When the oxygen vacancy with adjacent nitrogen substitution (2 N for 2 O) close to the interface of amorphous SiO2 on amorphous InGaZnO4 (model 2) (0.5 Å into the a-InGaZnO4 from interface 2) is calculated with TASK (remark: one site in one model; a metastable level in HSE06; the glass itself may hold the carrier; involves a charge at which two N have bonded as N2 or its anion; the defect moves or rebonds away from this site; a nearby site is lower; a lower state of another sort isn't counted; includes a wider rearrangement of the stack; an unsure charge correction; the same calculation in HSE06 missed its lab check), the defect level (+5/+4) above EV of a-InGaZnO4 is 0.42 eV.